Computed values

[GGA-PBEsol] Ni3Al5 (P4/mmm), +2% biaxial strain in the (001) plane, other dimensions held: calculated bandgap energy = 0.00 eV
[PBE+D3(BJ)] O4SnZn3 (No. 12): calculated bandgap energy = 0.74 eV
[DFT-LDA] BrFe2P (No. 99), spin-paired calculation: calculated bandgap energy = 0.00 eV
[GGA-PBE] BeZn2 (Amm2): calculated bandgap energy = 0.00 eV
[HSE06 hybrid DFT] Ge2Sc2Te5 (No. 8): calculated bandgap energy = 1.37 eV
[HSE06@PBE] AlAs6B5 (No. 6), +3% equibiaxial strain in (100): calculated bandgap energy = 1.29 eV
[DFT-LDA] C2Si3 (No. 12): calculated bandgap energy = 0.00 eV
[optB88-vdW] Na6PSbTe8 (No. 38): calculated bandgap energy = 0.00 eV